dissociation of surface-bound SiCl$_{3}$OCH(CH$_{2}$N(CH$_{3}$)$_{2}$)(CH$_{3}$) into surface-bound 1-dimethylamino-2-propoxide (dmap) and SiCl$_{3}$ on Ni/Si-terminated NiSi(010) (axes b < a < c), dmap: 1-dimethylamino-2-propoxide; r2SCAN+rVV10//rev-vdW-DF2 (remark: not checked against measurements; the surface itself rearranges); ΔE$_{rxn}$ (species adsorbed separately) -1.10 eV